DFT results

compound, symmetry, method, remark, excess enthalpy over a mechanical mixture of I4/mmm Ag8Al and I4/mmm Au8Al [meV/atom]
Ag2Au6Al, Immm, PET-OMAD-S (machine-learned potential), doubtful: the cell and its end members may not have kept one structure, -29.59